At the r2SCAN+rVV10 level, Br-adsorbed Al(110) (θ = 6.7 Br/nm², initially adsorbate-free surface) (0.90 nm² cell) shows a q_Al from Bader analysis before modification, averaged over surface Al that will bond to 1 added Br of -0.07 e, a mean net atomic charge (Bader) after modification, surface Al with 1 added Br neighbours of 0.45 e, a mean Al–Al back-bond length before modification, for back bonds that stay intact, surface Al bonded to 1 of the added Br of 2.789 Å and an average backbond length to Al after the modification for surface Al bound to 1 of the added Br (intact backbonds only) of 2.782 Å.